| formula | case | method | remark | result |
|---|---|---|---|---|
| the aqueous cleavage of the Si-O bond of SiF2-O in the ring SiF2O(SiH2O)3 (a cluster model of SiO2) by F⁻ | 3 further explicit waters, etchant at 1 mol/L, associative path | ωB97M-V/C-PCM//B3LYP-D4 | this method missed its lab check; in ωB97M-V/SMD it lies below a neighboring minimum, so is no barrier from that side | G(TS1) − G(separated reactants) for Si–F formation at 25 °C 17.4 kJ mol⁻¹ |
| the aqueous cleavage of the Si-Cl bond of Si(OSiH3)3-Cl (a cluster model of SiO2 with leftover Cl) by F⁻ | 3 further explicit waters, etchant at 1 mol/L, associative path | PBE0-D3(BJ)/SMD//B3LYP-D4 | this method missed its lab check; in ωB97M-V/SMD it lies below a neighboring minimum, so is no barrier from that side | G(TS1) − G(separated reactants) for Si–F formation at 25 °C 47.8 kJ mol⁻¹ |
| aqueous oxidation of the Si-C bond of Si(OSiH3)3-CH3 (a cluster model of a low-k organosilicate) by peracetic acid | 3 further explicit waters, etchant at 1 mol/L, multistep oxidation | LC-ωPBE-D3(BJ)/SMD//B3LYP-D4 | this method missed its lab check; in ωB97M-V/SMD it lies below a neighboring minimum, so is no barrier from that side | Gibbs free energy of the first transition state (Si-O bond formation and 3 H transfers) relative to the separated reactants at 25 °C 93.1 kJ mol⁻¹ |
| aqueous cleavage of the Si-Si bond of SiH(NH2)2-SiH3 (a cluster model of silicon-rich nitride) by HF2⁻ | 3 further explicit waters, etchant at 1 mol/L, associative path | ωB97M-V/C-PCM//B3LYP-D4 | this method missed its lab check; in ωB97M-V/SMD it lies below a neighboring minimum, so is no barrier from that side | G(TS1) − G(separated reactants) for Si–F formation at 25 °C 48.3 kJ mol⁻¹ |
| reaction of H3PO4 with Ga(OH)2(H2O)–AsH2 (model compound for GaAs) that cleaves the Ga–As linkage in aqueous solution | 1 further explicit water, etchant at 1 mol/L, a path on which the metal first binds the new group | LC-ωPBE-D3(BJ)/SMD//B3LYP-D4 | this method missed its lab check; includes the metal's uptake of water; the metal may hold too few waters | G(TS1) − G(separated reactants) for Ga–O formation at 25 °C 10.3 kJ mol⁻¹; G(first intermediate) − G(separated reactants) at 25 °C (intermediate with the bond intact and a new non-water group on the metal) -37.6 kJ mol⁻¹; TS2 free energy vs. free reactants (2 H transfers, 25 °C) 11.5 kJ mol⁻¹; second-intermediate free energy referenced to the free reactants (bond not yet broken, entering group other than water bonded to the metal, 25 °C) -20.3 kJ mol⁻¹; G_rel of the product complex (25 °C, reference: infinitely separated reactants) -31.9 kJ mol⁻¹ |
| wet-chemical oxidation of SiGe by aqueous H2O2 as modeled at the Si-Si bond of the SiH2(OH)-Si(GeH3)3 cluster | 3 further explicit waters, etchant at 1 mol/L, multistep oxidation | LC-ωPBE-D3(BJ)/SMD//B3LYP-D4 | this method missed its lab check; in ωB97M-V/SMD it lies below a neighboring minimum, so is no barrier from that side | Gibbs free energy of the first transition state (Si-O bond formation and 2 H transfers) relative to the separated reactants at 25 °C 76.3 kJ mol⁻¹; TS2 free energy vs. free reactants (2 H transfers, 25 °C) 76.4 kJ mol⁻¹ |
| the aqueous cleavage of the Si-N bond of SiF3-NH2 (a cluster model of silicon nitride) by water (helped by H3PO4) | 3 further explicit waters, etchant at 1 mol/L, associative path | LC-ωPBE-D3(BJ)/SMD//B3LYP-D4 | this method missed its lab check; no saddle was found, so a constrained structure stands in for it | G(TS1) − G(separated reactants) for Si–O formation at 25 °C 36.5 kJ mol⁻¹ |
| strained SiO2 etching by HF2⁻(aq) (ring cluster SiF2O(SiH2O), Si-O bond broken at SiF2-O) | 3 further explicit waters, etchant at 1 mol/L, associative path | r2SCAN-D4/SMD//B3LYP-D4 | this method missed its lab check; no saddle was found, so a constrained structure stands in for it | G(TS1) − G(separated reactants) for Si–O formation at 25 °C 25.7 kJ mol⁻¹ |